Relaxed structures from a DFT study of the reaction N-GaEt2* + N2H4 → N-GaEt(NHNH2)* + C2H6 (co-reactant's ligand exchange; following N-H* + GaEt3 → N-GaEt2* + C2H6; the grafted Ga is bonded to one N and one NH2 of the surface) on β-Si3N4(0001) with 6.0 NH2 and 6.0 NH per nm²

They can include metastable forms, forms that only their symmetry keeps from distorting, and reference structures, such as a clean host or a free molecule. Many lattices were held, and may come from another functional. Learned potentials proposed many of the starting structures, and made any amorphous part.

A slab (4 C, 1 Ga, 58 H, 71 N and 45 Si atoms), relaxed in r2SCAN+rVV10 with the first 60 atoms held:
179
Lattice="13.1581 0 0 -6.5791 11.3953 0 0 0 25" pbc="T T F"
H 10.907 0.976 6
H 6.859 1.361 6
H 1.971 1.461 6
H 4.328 4.775 6
H 0.28 5.159 6
H 8.55 5.26 6
H -2.251 8.573 6
H 6.859 8.958 6
H 1.971 9.058 6
H 4.546 1.866 6.36
H -0.657 2.727 6.36
H 9.268 3.005 6.359
H -2.033 5.664 6.36
H 5.922 6.525 6.36
H 2.69 6.803 6.359
H 4.546 9.463 6.36
H -0.657 10.323 6.36
H -3.89 10.602 6.359
N 8.772 0 7.197
Si 10.487 0.212 7.197
Si 7.731 1.378 7.197
Si 1.52 2.207 7.197
N -0.203 2.392 7.197
N 4.609 2.426 7.197
N 8.752 2.779 7.197
N 2.193 3.798 7.197
Si 3.908 4.011 7.197
Si 1.152 5.177 7.197
Si 8.099 6.006 7.197
N -1.97 6.225 7.197
N 6.376 6.19 7.197
N 2.173 6.577 7.197
N -4.386 7.597 7.197
Si -2.672 7.809 7.197
Si 7.731 8.975 7.197
Si 1.52 9.804 7.197
N -0.203 9.989 7.197
N 4.609 10.023 7.197
N -4.406 10.375 7.197
N 4.386 0 8.649
N 10.985 1.02 8.649
N 1.97 1.372 8.649
N 6.782 1.406 8.649
Si 5.059 1.591 8.649
Si -1.152 2.42 8.649
Si 9.251 3.586 8.649
N -2.193 3.798 8.649
N 4.406 4.818 8.649
N 0.203 5.205 8.649
N 8.549 5.171 8.649
Si -1.52 5.39 8.649
Si 5.427 6.218 8.649
Si 2.672 7.384 8.649
N 4.386 7.597 8.649
N -2.173 8.617 8.649
N 1.97 8.969 8.649
N 6.782 9.003 8.649
Si 5.059 9.188 8.649
Si -1.152 10.017 8.649
Si -3.908 11.183 8.649
Si 10.482 0.2 10.094
Si 7.735 1.387 10.1
Si 1.503 2.205 10.099
N -0.219 2.39 10.089
N 4.614 2.407 10.097
N 8.753 2.791 10.088
N 2.192 3.794 10.13
Si 3.913 3.993 10.099
Si 1.16 5.186 10.097
Si 8.089 6.009 10.101
N -1.961 6.216 10.09
N 6.361 6.193 10.094
N 2.184 6.585 10.089
N -4.376 7.598 10.133
Si -2.653 7.807 10.113
Si 7.746 8.983 10.098
Si 1.492 9.807 10.092
N -0.233 9.988 10.126
N 4.618 10.011 10.097
N -4.393 10.389 10.099
N 2.188 11.392 10.109
N 10.97 1.008 11.54
Si -1.183 2.405 11.535
Si 9.233 3.595 11.549
N 0.209 5.214 11.545
Si -1.51 5.367 11.534
Si 2.666 7.403 11.544
N 1.952 8.973 11.532
Si 5.085 9.182 11.546
N 1.941 1.372 11.557
N 6.802 1.416 11.55
Si 5.088 1.586 11.561
N 10.951 3.791 11.618
N 4.405 4.801 11.551
N 8.52 5.17 11.555
Si 5.412 6.204 11.55
N -2.159 8.592 11.591
N 6.804 8.994 11.553
Si -1.134 10 11.646
Si -3.903 11.201 11.56
N 4.387 7.598 11.651
N -2.186 11.394 11.687
N -0.186 2.437 12.915
N 4.54 2.457 12.929
N 8.748 2.73 12.936
N -2.03 6.203 12.921
N 6.412 6.209 12.939
N 2.182 6.505 12.915
N 4.627 10.084 12.921
N -4.404 10.315 12.939
Si 10.477 0.23 13.009
Si 7.725 1.361 13.039
Si 1.502 2.223 13.001
Si 3.881 4.026 13.008
Si 1.131 5.162 13.007
Si 8.106 5.989 13.021
Si -2.681 7.771 13.025
Si 7.737 8.947 13.007
Si 1.521 9.808 12.99
N -0.172 10.01 13.075
N 2.206 11.38 13.124
N 2.177 3.801 13.177
N 8.764 7.577 13.181
H 4.139 1.83 13.625
H 9.5 2.701 13.623
H -0.529 3.109 13.602
H -2.438 5.564 13.604
H 2.944 6.433 13.591
H 6.037 6.84 13.644
H -3.661 10.292 13.635
H 4.761 9.553 13.771
N 10.913 1.1 14.426
N 1.974 1.389 14.425
N 4.321 4.929 14.424
N 0.139 5.114 14.423
N 8.657 5.161 14.433
H 1.659 7.98 14.403
H 3.056 8.8 14.444
N 2.05 8.92 14.406
H 1.612 0.453 14.544
N 6.814 1.316 14.469
H -0.543 5.852 14.541
N -2.22 8.532 14.501
N 6.761 8.943 14.459
H 11.869 1.366 14.604
H 6.197 2.115 14.567
H 8.348 4.21 14.583
H 5.312 5.071 14.571
H 6.421 9.854 14.746
Ga -0.707 11.064 14.654
H -1.244 8.485 14.765
H 7.249 8.52 15.24
H 10.366 0.944 15.26
H 1.931 1.922 15.282
H 3.881 4.58 15.267
H 0.647 4.944 15.281
H 8.645 5.702 15.287
H -2.8 8.271 15.287
H -3.216 11.229 15.292
H 1.346 9.877 15.605
C -2.281 11.236 15.843
H 4.341 2.006 16.065
N 0.575 10.343 16.157
H 4.729 10.198 16.415
H -2.306 10.342 16.476
H 0.916 11.183 16.625
C 4.385 1.108 16.691
H 3.333 9.238 16.887
N 0.079 9.342 17.059
H 9.506 0.35 17.223
H 5.325 1.171 17.252
C 4.104 9.914 17.266
H 3.567 1.18 17.42
H -0.751 9.715 17.509
H 0.772 9.171 17.784
C 3.501 11.142 17.933
H 4.729 9.35 17.964
H 10.852 0.396 18.351
H 2.825 10.867 18.748

A slab (4 C, 1 Ga, 58 H, 71 N and 45 Si atoms), relaxed in r2SCAN+rVV10 with the first 60 atoms held:
179
Lattice="13.1581 0 0 -6.5791 11.3953 0 0 0 25" pbc="T T F"
H 10.907 0.976 6
H 6.859 1.361 6
H 1.971 1.461 6
H 4.328 4.775 6
H 0.28 5.159 6
H 8.55 5.26 6
H -2.251 8.573 6
H 6.859 8.958 6
H 1.971 9.058 6
H 4.546 1.866 6.36
H -0.657 2.727 6.36
H 9.268 3.005 6.359
H -2.033 5.664 6.36
H 5.922 6.525 6.36
H 2.69 6.803 6.359
H 4.546 9.463 6.36
H -0.657 10.323 6.36
H -3.89 10.602 6.359
N 8.772 0 7.197
Si 10.487 0.212 7.197
Si 7.731 1.378 7.197
Si 1.52 2.207 7.197
N -0.203 2.392 7.197
N 4.609 2.426 7.197
N 8.752 2.779 7.197
N 2.193 3.798 7.197
Si 3.908 4.011 7.197
Si 1.152 5.177 7.197
Si 8.099 6.006 7.197
N -1.97 6.225 7.197
N 6.376 6.19 7.197
N 2.173 6.577 7.197
N -4.386 7.597 7.197
Si -2.672 7.809 7.197
Si 7.731 8.975 7.197
Si 1.52 9.804 7.197
N -0.203 9.989 7.197
N 4.609 10.023 7.197
N -4.406 10.375 7.197
N 4.386 0 8.649
N 10.985 1.02 8.649
N 1.97 1.372 8.649
N 6.782 1.406 8.649
Si 5.059 1.591 8.649
Si -1.152 2.42 8.649
Si 9.251 3.586 8.649
N -2.193 3.798 8.649
N 4.406 4.818 8.649
N 0.203 5.205 8.649
N 8.549 5.171 8.649
Si -1.52 5.39 8.649
Si 5.427 6.218 8.649
Si 2.672 7.384 8.649
N 4.386 7.597 8.649
N -2.173 8.617 8.649
N 1.97 8.969 8.649
N 6.782 9.003 8.649
Si 5.059 9.188 8.649
Si -1.152 10.017 8.649
Si -3.908 11.183 8.649
Si 10.488 0.195 10.098
Si 7.738 1.386 10.096
Si 1.502 2.203 10.101
N -0.221 2.384 10.092
N 4.61 2.41 10.089
N 8.76 2.786 10.085
N 2.19 3.794 10.131
Si 3.911 3.995 10.097
Si 1.16 5.187 10.097
Si 8.087 6.01 10.1
N -1.962 6.216 10.089
N 6.362 6.194 10.092
N 2.181 6.587 10.087
N -4.38 7.601 10.136
Si -2.655 7.807 10.112
Si 7.739 8.988 10.102
Si 1.492 9.8 10.107
N -0.232 9.992 10.126
N 4.617 10.007 10.094
N -4.394 10.387 10.096
N 2.19 11.388 10.128
N 6.797 1.429 11.539
Si 5.08 1.589 11.548
Si -1.175 2.395 11.545
Si 9.246 3.598 11.541
N 4.408 4.8 11.548
N 0.211 5.216 11.546
N 8.524 5.168 11.549
Si -1.508 5.366 11.534
Si 5.412 6.206 11.549
Si 2.665 7.399 11.545
N 10.983 0.99 11.554
N 1.937 1.366 11.556
N 10.962 3.786 11.614
N 4.383 7.598 11.64
N -2.153 8.592 11.585
N 1.928 8.964 11.563
N 6.793 9.019 11.556
Si 5.071 9.186 11.558
Si -1.144 10.011 11.637
Si -3.91 11.196 11.558
N 4.385 0.003 11.675
N -0.177 2.425 12.926
N 4.517 2.451 12.912
N 8.772 2.727 12.922
N -2.038 6.2 12.916
N 6.412 6.213 12.934
N 2.208 6.474 12.908
N 4.551 10.042 12.943
N -4.396 10.302 12.936
Si 10.459 0.218 13.018
Si 7.719 1.39 13.021
Si 1.512 2.208 13.009
Si 3.877 4.025 13.004
Si 1.132 5.149 13.007
Si 8.104 5.989 13.015
Si -2.688 7.77 13.013
Si 7.724 8.945 13.014
Si 1.498 9.795 13.034
N -0.194 10.061 13.071
N 2.176 3.79 13.183
N 8.763 7.579 13.176
N 2.174 11.388 13.189
H 4.08 1.825 13.589
H 9.524 2.684 13.61
H -0.522 3.096 13.613
H -2.454 5.564 13.596
H 2.994 6.373 13.556
H 6.081 6.9 13.613
H 4.092 9.409 13.605
H -3.647 10.271 13.625
H 1.971 7.864 14.172
N 2.115 8.857 14.348
N 10.913 1.132 14.415
N 2.034 1.36 14.417
N 6.751 1.434 14.415
H 6.105 2.217 14.397
N 4.326 4.925 14.41
N 0.13 5.106 14.413
N 8.658 5.154 14.423
N 6.719 8.881 14.417
H 1.683 0.417 14.528
H 5.308 5.133 14.537
H -0.553 5.844 14.52
N -2.208 8.546 14.478
H 6.025 9.608 14.534
H 11.896 1.321 14.554
H 8.35 4.199 14.553
Ga -0.7 11.152 14.601
H -1.21 8.552 14.651
H 10.459 0.867 15.279
H 1.962 1.885 15.279
H 3.896 4.616 15.272
H 0.631 4.936 15.276
H 8.587 5.687 15.281
H -2.713 8.212 15.289
H 7.196 8.668 15.283
H 1.83 9.041 15.303
H -3.106 10.999 15.512
H 1.747 10.987 15.513
H 4.633 7.582 15.874
C -2.13 11.149 15.97
N 0.907 10.922 16.094
H 4.294 1.917 16.155
H 3.942 9.953 16.256
H 7.355 0.45 16.508
H -1.969 10.275 16.615
C 4.458 1.042 16.791
C 4.253 7.896 16.85
H 3.194 7.628 16.885
H 5.501 9.675 17.029
N 1.033 9.849 17.033
C 4.444 9.392 17.051
H 5.413 1.207 17.304
H 0.1 9.642 17.374
H 3.678 1.043 17.564
H 4.773 7.32 17.621
H 1.604 10.13 17.825
H 4.043 9.727 18.014

A slab (4 C, 1 Ga, 58 H, 71 N and 45 Si atoms), relaxed in r2SCAN+rVV10 with the first 60 atoms held:
179
Lattice="13.1581 0 0 -6.5791 11.3953 0 0 0 25" pbc="T T F"
H 10.907 0.976 6
H 6.859 1.361 6
H 1.971 1.461 6
H 4.328 4.775 6
H 0.28 5.159 6
H 8.55 5.26 6
H -2.251 8.573 6
H 6.859 8.958 6
H 1.971 9.058 6
H 4.546 1.866 6.36
H -0.657 2.727 6.36
H 9.268 3.005 6.359
H -2.033 5.664 6.36
H 5.922 6.525 6.36
H 2.69 6.803 6.359
H 4.546 9.463 6.36
H -0.657 10.323 6.36
H -3.89 10.602 6.359
N 8.772 0 7.197
Si 10.487 0.212 7.197
Si 7.731 1.378 7.197
Si 1.52 2.207 7.197
N -0.203 2.392 7.197
N 4.609 2.426 7.197
N 8.752 2.779 7.197
N 2.193 3.798 7.197
Si 3.908 4.011 7.197
Si 1.152 5.177 7.197
Si 8.099 6.006 7.197
N -1.97 6.225 7.197
N 6.376 6.19 7.197
N 2.173 6.577 7.197
N -4.386 7.597 7.197
Si -2.672 7.809 7.197
Si 7.731 8.975 7.197
Si 1.52 9.804 7.197
N -0.203 9.989 7.197
N 4.609 10.023 7.197
N -4.406 10.375 7.197
N 4.386 0 8.649
N 10.985 1.02 8.649
N 1.97 1.372 8.649
N 6.782 1.406 8.649
Si 5.059 1.591 8.649
Si -1.152 2.42 8.649
Si 9.251 3.586 8.649
N -2.193 3.798 8.649
N 4.406 4.818 8.649
N 0.203 5.205 8.649
N 8.549 5.171 8.649
Si -1.52 5.39 8.649
Si 5.427 6.218 8.649
Si 2.672 7.384 8.649
N 4.386 7.597 8.649
N -2.173 8.617 8.649
N 1.97 8.969 8.649
N 6.782 9.003 8.649
Si 5.059 9.188 8.649
Si -1.152 10.017 8.649
Si -3.908 11.183 8.649
Si 10.491 0.192 10.099
Si 7.739 1.385 10.088
Si 1.504 2.205 10.1
N -0.219 2.387 10.09
N 4.611 2.411 10.09
N 8.756 2.788 10.088
N 2.193 3.795 10.132
Si 3.913 3.998 10.099
Si 1.162 5.188 10.097
Si 8.089 6.01 10.101
N -1.959 6.215 10.091
N 6.363 6.191 10.094
N 2.183 6.587 10.087
N -4.377 7.6 10.141
Si -2.651 7.808 10.116
Si 7.739 8.985 10.102
Si 1.491 9.797 10.11
N -0.231 9.995 10.125
N 4.619 10.005 10.096
N -4.398 10.386 10.093
N 2.19 11.39 10.131
N 6.789 1.43 11.539
Si 5.063 1.578 11.541
Si -1.175 2.398 11.541
Si 9.248 3.603 11.541
N 0.215 5.21 11.547
Si -1.503 5.367 11.535
Si 2.668 7.399 11.545
N 10.99 0.988 11.555
N 1.937 1.368 11.555
N 10.961 3.787 11.615
N 4.425 4.786 11.557
N 8.524 5.169 11.555
Si 5.418 6.203 11.554
N 4.387 7.593 11.641
N -2.144 8.592 11.59
N 1.93 8.963 11.564
N 6.799 9.016 11.56
Si 5.077 9.18 11.56
Si -1.14 10.016 11.641
Si -3.915 11.194 11.554
N 4.377 0.001 11.65
N -0.184 2.435 12.923
N 4.535 2.426 12.937
N 8.782 2.717 12.925
N -2.031 6.199 12.918
N 6.421 6.222 12.939
N 2.219 6.462 12.901
N 4.56 10.03 12.948
N -4.391 10.306 12.934
Si 10.484 0.208 13.021
Si 7.768 1.352 12.952
Si 1.501 2.205 13.009
Si 3.886 4.012 13.012
Si 1.143 5.142 13.006
Si 8.114 6.001 13.02
Si -2.672 7.772 13.023
Si 7.73 8.949 13.021
Si 1.496 9.784 13.048
N -0.184 10.102 13.059
N 2.187 3.778 13.18
N -4.381 7.587 13.188
N 2.195 11.382 13.178
H 4.029 1.793 13.563
H 9.562 2.635 13.582
H -0.522 3.111 13.608
H -2.443 5.565 13.602
H 3.002 6.369 13.553
H 6.093 6.921 13.608
H 4.08 9.401 13.601
H -3.653 10.308 13.634
H 5.992 2.17 14.211
H 1.995 7.856 14.18
N 2.124 8.849 14.345
N 10.911 1.128 14.421
N 2.004 1.359 14.412
N 6.713 1.457 14.363
N 4.344 4.905 14.412
N 0.145 5.096 14.414
N 8.67 5.16 14.422
N 6.73 8.879 14.422
H 1.646 0.423 14.543
H 8.392 4.193 14.525
H 5.316 5.157 14.526
H -0.538 5.834 14.521
N -2.148 8.523 14.489
H 6.017 9.587 14.541
H 11.891 1.344 14.552
H -1.153 8.43 14.659
Ga -0.643 10.992 14.759
H 7.214 1.627 15.235
H 10.492 0.799 15.282
H 2.005 1.885 15.275
H 3.917 4.624 15.284
H 0.648 4.931 15.277
H 8.566 5.671 15.289
H -2.673 8.223 15.302
H 7.201 8.668 15.291
H 1.833 9.053 15.301
H -3.178 11.088 15.401
H 1.664 10.921 15.647
C -2.228 11.219 15.911
H 4.31 2.006 15.978
H 4.715 7.49 15.968
H 4.014 9.88 16.085
N 0.754 10.861 16.104
H -2.146 10.392 16.63
C 4.4 1.153 16.661
H 3.173 7.624 16.81
C 4.234 7.88 16.869
H -0.112 9.248 16.941
N 0.829 9.633 16.9
C 4.415 9.387 16.976
H 5.47 9.665 17.067
H 5.348 1.264 17.196
H 3.592 1.246 17.399
H 4.66 7.363 17.735
H 3.89 9.795 17.844
H 1.026 9.915 17.859

A slab (4 C, 1 Ga, 58 H, 71 N and 45 Si atoms), relaxed in r2SCAN+rVV10 with the first 60 atoms held:
179
Lattice="13.1581 0 0 -6.5791 11.3953 0 0 0 25" pbc="T T F"
H 10.907 0.976 6
H 6.859 1.361 6
H 1.971 1.461 6
H 4.328 4.775 6
H 0.28 5.159 6
H 8.55 5.26 6
H -2.251 8.573 6
H 6.859 8.958 6
H 1.971 9.058 6
H 4.546 1.866 6.36
H -0.657 2.727 6.36
H 9.268 3.005 6.359
H -2.033 5.664 6.36
H 5.922 6.525 6.36
H 2.69 6.803 6.359
H 4.546 9.463 6.36
H -0.657 10.323 6.36
H -3.89 10.602 6.359
N 8.772 0 7.197
Si 10.487 0.212 7.197
Si 7.731 1.378 7.197
Si 1.52 2.207 7.197
N -0.203 2.392 7.197
N 4.609 2.426 7.197
N 8.752 2.779 7.197
N 2.193 3.798 7.197
Si 3.908 4.011 7.197
Si 1.152 5.177 7.197
Si 8.099 6.006 7.197
N -1.97 6.225 7.197
N 6.376 6.19 7.197
N 2.173 6.577 7.197
N -4.386 7.597 7.197
Si -2.672 7.809 7.197
Si 7.731 8.975 7.197
Si 1.52 9.804 7.197
N -0.203 9.989 7.197
N 4.609 10.023 7.197
N -4.406 10.375 7.197
N 4.386 0 8.649
N 10.985 1.02 8.649
N 1.97 1.372 8.649
N 6.782 1.406 8.649
Si 5.059 1.591 8.649
Si -1.152 2.42 8.649
Si 9.251 3.586 8.649
N -2.193 3.798 8.649
N 4.406 4.818 8.649
N 0.203 5.205 8.649
N 8.549 5.171 8.649
Si -1.52 5.39 8.649
Si 5.427 6.218 8.649
Si 2.672 7.384 8.649
N 4.386 7.597 8.649
N -2.173 8.617 8.649
N 1.97 8.969 8.649
N 6.782 9.003 8.649
Si 5.059 9.188 8.649
Si -1.152 10.017 8.649
Si -3.908 11.183 8.649
Si 10.491 0.193 10.097
Si 7.738 1.383 10.09
Si 1.505 2.205 10.099
N -0.217 2.392 10.085
N 4.615 2.409 10.096
N 8.751 2.789 10.087
N 2.195 3.795 10.131
Si 3.915 3.996 10.101
Si 1.162 5.187 10.097
Si 8.088 6.011 10.101
N -1.959 6.217 10.091
N 6.362 6.191 10.094
N 2.185 6.585 10.088
N -4.375 7.599 10.14
Si -2.65 7.81 10.117
Si 7.742 8.985 10.101
Si 1.49 9.8 10.102
N -0.232 9.995 10.126
N 4.621 10.007 10.094
N -4.396 10.387 10.095
N 2.19 11.391 10.126
N 10.991 0.997 11.546
N 6.791 1.419 11.547
Si -1.18 2.408 11.529
Si 9.239 3.602 11.54
N 0.213 5.213 11.547
Si -1.505 5.37 11.536
Si 2.667 7.402 11.547
N 1.942 8.967 11.545
N 1.939 1.37 11.555
Si 5.067 1.575 11.551
N 10.952 3.793 11.61
N 4.424 4.786 11.56
N 8.52 5.169 11.556
Si 5.416 6.204 11.555
N 4.387 7.594 11.641
N -2.144 8.591 11.594
N 6.802 9.009 11.556
Si 5.082 9.181 11.555
Si -3.91 11.194 11.557
Si -1.131 10.011 11.653
N -2.196 11.391 11.661
N -0.188 2.456 12.902
N 8.771 2.712 12.924
N -2.029 6.202 12.923
N 6.418 6.222 12.941
N 2.194 6.488 12.911
N 4.589 10.042 12.941
N -4.395 10.306 12.935
Si 10.502 0.215 13.015
Si 7.767 1.334 12.964
Si 1.492 2.217 13.001
N 4.546 2.426 12.95
Si 3.889 4.013 13.017
Si 1.142 5.15 13.006
Si 8.111 6.002 13.018
Si -2.673 7.776 13.028
Si 7.729 8.948 13.02
Si 1.523 9.79 13.02
N -0.162 10.07 13.069
N 2.188 3.785 13.177
N 8.776 7.585 13.188
N 2.217 11.377 13.163
H 4.052 1.786 13.577
H 9.563 2.627 13.565
H -0.53 3.119 13.596
H -2.43 5.565 13.611
H 2.965 6.42 13.578
H 6.089 6.918 13.613
H 4.093 9.41 13.581
H -3.66 10.312 13.639
H 6.02 2.078 14.291
N 2.244 8.899 14.312
N 10.938 1.129 14.417
N 1.931 1.373 14.417
N 6.768 1.389 14.417
N 4.336 4.917 14.419
N 0.147 5.092 14.42
N 8.651 5.143 14.428
H 1.971 7.929 14.383
N 6.729 8.878 14.426
H 1.566 0.44 14.548
H 11.926 1.334 14.512
H 8.298 4.197 14.512
H 5.313 5.157 14.528
N -2.166 8.533 14.497
H 6.019 9.591 14.53
H -0.525 5.836 14.552
H -1.182 8.424 14.713
Ga -0.613 10.91 14.816
H 7.361 1.673 15.209
H 2.207 9.353 15.212
H -3.211 11.254 15.22
H 10.559 0.768 15.292
H 1.974 1.894 15.28
H 3.928 4.594 15.286
H 0.652 4.894 15.274
H 8.5 5.666 15.283
H -2.725 8.279 15.302
H 7.222 8.706 15.293
H 9.621 2.685 15.743
H 4.31 2.118 15.811
C -2.296 11.327 15.794
H 0.58 8.211 16.317
H 1.602 10.597 16.269
N 8.936 2.416 16.447
C 0.533 10.399 16.406
C 4.34 1.278 16.513
H -2.329 10.52 16.539
H 8.741 3.233 17.021
C 0.289 9.014 17.005
H 5.259 1.393 17.101
H 0.2 11.151 17.141
H 3.503 1.416 17.212
N 9.533 1.358 17.212
H -0.773 8.867 17.231
H 8.785 0.799 17.606
H 0.836 8.844 17.941
H 10.099 1.721 17.975

A slab (4 C, 1 Ga, 58 H, 71 N and 45 Si atoms), relaxed in r2SCAN+rVV10 with the first 60 atoms held:
179
Lattice="13.1581 0 0 -6.5791 11.3953 0 0 0 25" pbc="T T F"
H 10.907 0.976 6
H 6.859 1.361 6
H 1.971 1.461 6
H 4.328 4.775 6
H 0.28 5.159 6
H 8.55 5.26 6
H -2.251 8.573 6
H 6.859 8.958 6
H 1.971 9.058 6
H 4.546 1.866 6.36
H -0.657 2.727 6.36
H 9.268 3.005 6.359
H -2.033 5.664 6.36
H 5.922 6.525 6.36
H 2.69 6.803 6.359
H 4.546 9.463 6.36
H -0.657 10.323 6.36
H -3.89 10.602 6.359
N 8.772 0 7.197
Si 10.487 0.212 7.197
Si 7.731 1.378 7.197
Si 1.52 2.207 7.197
N -0.203 2.392 7.197
N 4.609 2.426 7.197
N 8.752 2.779 7.197
N 2.193 3.798 7.197
Si 3.908 4.011 7.197
Si 1.152 5.177 7.197
Si 8.099 6.006 7.197
N -1.97 6.225 7.197
N 6.376 6.19 7.197
N 2.173 6.577 7.197
N -4.386 7.597 7.197
Si -2.672 7.809 7.197
Si 7.731 8.975 7.197
Si 1.52 9.804 7.197
N -0.203 9.989 7.197
N 4.609 10.023 7.197
N -4.406 10.375 7.197
N 4.386 0 8.649
N 10.985 1.02 8.649
N 1.97 1.372 8.649
N 6.782 1.406 8.649
Si 5.059 1.591 8.649
Si -1.152 2.42 8.649
Si 9.251 3.586 8.649
N -2.193 3.798 8.649
N 4.406 4.818 8.649
N 0.203 5.205 8.649
N 8.549 5.171 8.649
Si -1.52 5.39 8.649
Si 5.427 6.218 8.649
Si 2.672 7.384 8.649
N 4.386 7.597 8.649
N -2.173 8.617 8.649
N 1.97 8.969 8.649
N 6.782 9.003 8.649
Si 5.059 9.188 8.649
Si -1.152 10.017 8.649
Si -3.908 11.183 8.649
Si 10.491 0.192 10.097
Si 7.738 1.383 10.091
Si 1.505 2.205 10.099
N -0.217 2.392 10.083
N 4.616 2.408 10.097
N 8.75 2.789 10.086
N 2.195 3.795 10.132
Si 3.916 3.996 10.102
Si 1.162 5.187 10.097
Si 8.088 6.011 10.101
N -1.958 6.218 10.091
N 6.362 6.191 10.094
N 2.184 6.585 10.088
N -4.374 7.599 10.141
Si -2.648 7.811 10.119
Si 7.743 8.984 10.101
Si 1.489 9.8 10.102
N -0.233 9.996 10.129
N 4.621 10.007 10.093
N -4.395 10.387 10.094
N 2.19 11.39 10.126
N 10.992 0.996 11.544
Si -1.182 2.41 11.525
Si 9.239 3.602 11.538
N 0.213 5.211 11.546
Si -1.505 5.371 11.536
Si 2.665 7.401 11.547
N 1.938 8.966 11.544
N 1.937 1.368 11.554
N 6.794 1.419 11.55
Si 5.069 1.575 11.552
N 10.95 3.794 11.606
N 4.424 4.784 11.561
N 8.517 5.168 11.556
Si 5.414 6.203 11.555
N 4.385 7.593 11.639
N -2.14 8.59 11.598
N 6.801 9.007 11.554
Si 5.081 9.179 11.552
Si -3.909 11.193 11.557
Si -1.128 10.012 11.661
N -2.195 11.391 11.663
N -0.19 2.463 12.897
N 8.778 2.711 12.924
N -2.031 6.2 12.924
N 6.417 6.223 12.941
N 2.194 6.482 12.907
N 4.59 10.039 12.938
N -4.394 10.3 12.931
Si 10.505 0.212 13.012
Si 7.772 1.334 12.966
Si 1.487 2.213 12.999
N 4.548 2.425 12.952
Si 3.889 4.011 13.018
Si 1.142 5.145 13.005
Si 8.109 6 13.018
Si -2.674 7.774 13.03
Si 7.728 8.945 13.018
Si 1.524 9.788 13.022
N -0.16 10.077 13.083
N 2.188 3.779 13.18
N 8.776 7.583 13.189
N 2.221 11.376 13.166
H 4.055 1.782 13.576
H 9.576 2.623 13.556
H -0.53 3.128 13.591
H -2.436 5.562 13.609
H 2.962 6.421 13.578
H 6.088 6.919 13.612
H 4.09 9.405 13.573
H -3.655 10.295 13.631
H 6.034 2.091 14.306
N 2.257 8.888 14.3
N 10.949 1.126 14.413
N 1.903 1.358 14.413
N 6.783 1.403 14.428
N 4.335 4.916 14.419
N 0.145 5.09 14.418
N 8.649 5.139 14.426
H 1.963 7.925 14.386
N 6.728 8.877 14.424
H 1.545 0.421 14.528
H 11.937 1.339 14.491
H 8.304 4.189 14.499
H 5.311 5.159 14.526
H -0.529 5.834 14.54
N -2.172 8.537 14.498
H 6.017 9.589 14.525
H -1.182 8.463 14.699
Ga -0.59 10.929 14.851
H -3.178 11.267 15.127
H 7.38 1.682 15.218
H 2.273 9.34 15.2
H 10.594 0.753 15.292
H 1.944 1.869 15.281
H 3.931 4.591 15.287
H 0.651 4.902 15.274
H 8.485 5.653 15.284
H -2.715 8.261 15.307
H 7.223 8.711 15.291
H 4.229 2.149 15.716
H 9.631 2.629 15.702
C -2.304 11.36 15.76
H 1.652 10.702 16.137
C 4.256 1.331 16.445
H 0.679 9.262 16.429
C 0.635 10.357 16.365
N 9 2.392 16.466
H -2.387 10.567 16.514
H 8.846 3.237 17.013
H 3.379 1.458 17.096
H 5.136 1.502 17.071
N 9.67 1.38 17.234
H 8.964 0.861 17.744
C 0.25 10.911 17.738
H 6.878 0.61 17.764
H 10.312 1.788 17.909
H -0.772 10.646 18.025
H 0.908 10.535 18.534
